Computed values

Formula	Space group	System	Theory	Remark	Biaxial strain coefficient of the defect formation energy ((001) plane, tensile positive), lowest value over all orientations, charge state 0 [meV/%]	Largest (most positive or least negative) strain derivative of the formation energy among defect orientations, (001) biaxial tension, q = 0 [meV/%]	dE_f/dε for uniaxial stress ∥ [110] (ε > 0 in tension, q = 0, min. over orientations) [meV/%]	Strain derivative of the defect formation energy for uniaxial stress along [110] (tensile strain positive), charge state 0, maximum over defect orientations [meV/%]
CaF2	Fm-3m	La on Ca's site next to La on Ca's site, in its lowest form at each charge	DD-r²SCAN	the spin is unsure; the supercell may bias an open shell's anisotropy; not checked against measurements	-250	-111	-69	5